Task: estimate the HSE06 result for monoclinic Ba2CoO7Si2.
Answer: calculated Eg^dir 4.80 eV

Q: What does r²SCAN+rVV10 give for C20H34N4O8 (P-1)?
A: The calculated Eg^dir is 3.68 eV.

Task: estimate the HSE06 result for K3Na2O6Re (C2/m).
Answer: calculated Eg^dir 3.76 eV, calculated Eg^SOC 3.61 eV and calculated min. direct gap (incl. SOC) 3.69 eV

Task: estimate the HSE06 result for manganic chloride (P-1).
Answer: calculated Eg^dir 2.20 eV

Q: What does HSE06 give for Rb3Ca2NpS6 (C2/m)?
A: The calculated Eg^dir is 2.07 eV.

Q: What does HSE06 give for Cl6Ge2KNa (C2/c)?
A: The calculated Eg^dir is 4.58 eV and the calculated Eg^SOC is 4.57 eV.

Q: What does HSE06 give for Cs2Al2O(OH)6 (Aea2)?
A: The calculated Eg^dir is 6.37 eV and the calculated Eg^SOC is 6.37 eV.

Task: estimate the r2SCAN result for BaN8SrV4 (P-31m).
Answer: calculated Eg^dir 1.72 eV

Q: What does HSE06 give for BiPu2Se6Tl3 (C2/m)?
A: The calculated Eg^dir is 1.45 eV.

Task: estimate the r²SCAN+rVV10 result for Rb3S4V (Pnma).
Answer: calculated Eg^dir 1.97 eV

Task: estimate the HSE06 result for Cs2YInI6 (Fm-3m).
Answer: calculated Eg^dir 2.94 eV, calculated Eg^SOC 2.86 eV and calculated min. direct gap (incl. SOC) 2.86 eV

Q: What does HSE06 give for C18H12O14Yb2 (P-1)?
A: The calculated Eg^dir is 4.12 eV.

Q: What does r2SCAN give for Cl2Cu5PSe4 (Amm2)?
A: The calculated Eg^dir is 0.98 eV.

Q: What does HSE06 give for KGaNpO5 (C2/c)?
A: The calculated Eg^dir is 3.60 eV.

Task: estimate the HSE06 result for AgCaF4Na (Imma).
Answer: calculated Eg^dir 4.47 eV, calculated Eg^SOC 4.35 eV and calculated min. direct gap (incl. SOC) 4.35 eV

Q: What does HSE06 give for ClFOSn2 (Cmme)?
A: The calculated Eg^dir is 2.71 eV, the calculated Eg^SOC is 2.67 eV and the calculated min. direct gap (incl. SOC) is 2.70 eV.